Computed values

With LAK on r²SCAN geometries, we obtain for an O atom (bonded to 2 In, 1 Ga and 1 Zn; to 2 In and 1 Ga without the defect; 2.56 Å from the defect) at interstitial H (charge -1; as H on metal; nearest metals Ga at 1.6 Å, Ga at 2.1 Å, Zn at 3.3 Å, In at 3.3 Å and Ga at 3.3 Å) in glassy InGaZnO<sub>4</sub> (remark: such values missed their lab check; a learned potential made the glass; usually not the lowest form at this charge) a quadrupole coupling C_Q of ¹⁷O of 4.04 MHz.